Calculated properties

HfSnSe4 (space group Cmmm) was studied in TM, where its volume equals 26.2 Å³/atom. Within HSE06 hybrid DFT, YCo2NiB (space group P4/mmm) (constrained to the YRh2NiB lattice) is found to have a computed band gap of 0.00 eV. Within r2SCAN meta-GGA, Si7C (space group P-4m2) (ε_biax = -0.8% in the (110) plane) is found to have a strain normal to the (110) plane of 0.573 %. Within DFT (PBEsol), strontium arsenide (space group P-3m1) is found to have a formation energy of -1.11 eV/atom. Experiment gives Sr3As2 (phase not stated) a formation enthalpy of -147.3 kcal/mol (298 K). ordered Zn0.5Cd0.5N6 (space group P1) was studied in DFT (PBEsol), where its static dielectric constant equals 5.8. NbSi5C6 (space group P3m1) was studied in r2SCAN meta-GGA, where its density equals 3.841 g/cm³, its mean distance to the nearest neighbour equals 1.907 Å, its lattice constant a equals 3.123 Å, its lattice constant c equals 15.63 Å and its mean distance from the Nb site to its 4 nearest neighbours equals 2.069 Å. InAl4Sb5 (space group I-4m2) was studied in DFT-LDA, where its hole mass (harmonic mean over directions) equals 0.152 m_e. Within DFT (PBEsol), ZnInPS (space group R3m) (constrained to the ZnGaPS lattice) (remark: doubtful) is found to have a mean electronic relative permittivity of 8.198 and a long-wavelength refractive index (mean over directions) of 2.863.